Simulation summary

formula; space group; system; theory; calculated bandgap [eV]
Hf4VSSe9; P3m1; -; r²SCAN+D3(BJ)-ATM; 0.00
PtTi2S6; P-3m1; in the unit cell of Hf2PtS6; LDA; 0.18